compound  symmetry  method  remark  mixing energy relative to WC and WSi in the P-6m2 structure [meV/atom]
W₄SiC₃  Fmm2, orthorhombic  AM05  doubtful: it includes the strain energy of another functional's geometry  340.9
W₂SiC  Imm2, orthorhombic  RPA@r2SCAN  -  419.2